First-principles data

With r2SCAN+rVV10, we obtain for a shorted capacitor of polar (Pca21) ZrO2 (111) between Ru(0001) electrodes (6 cation planes thick, hcp Ru strained to fit the film, abrupt single-domain model, polarization counted from cubic fluorite, with 1 O removed for each outermost cation at its top interface, polarized toward the top interface, at the interface that the polarization points away from) (remark: not checked against measurements) an O(film)–Ru(electrode) contacts per unit interface area of 10.9 per nm², a shortest distance from a film oxygen atom to an electrode ruthenium atom of 1.98 angstrom, a mean contact distance d(O_film–Ru_electrode) of 2.18 angstrom, a Zr(film)–Ru(electrode) contacts per unit interface area of 32.8 per nm², a shortest distance from a film zirconium atom to an electrode ruthenium atom of 2.91 angstrom and a mean contact distance d(Zr_film–Ru_electrode) of 3.42 angstrom. Calculations on a RuAl(110)/Pca2_1-Hf0.5Zr0.5O2(001)/RuAl(110) heterostructure under short-circuit boundary conditions (8 cation planes thick, ordered alloy, CsCl-type RuAl strained to fit the film, abrupt single-domain model, polarization counted from cubic fluorite, with 1/2 F added for each outermost cation at its top interface, polarized away from the top interface, at the interface that the polarization points away from) with r2SCAN+rVV10 (remark: not checked against measurements) yield an O(film)–Ru(electrode) contacts per unit interface area of 6.3 per nm², a shortest distance from a film oxygen atom to an electrode ruthenium atom of 2.06 angstrom, a mean contact distance d(O_film–Ru_electrode) of 2.16 angstrom, a F(film)–Ru(electrode) contacts per unit interface area of 1.3 per nm², a shortest distance from a film fluorine atom to an electrode ruthenium atom of 2.25 angstrom and a mean contact distance d(F_film–Ru_electrode) of 2.25 angstrom.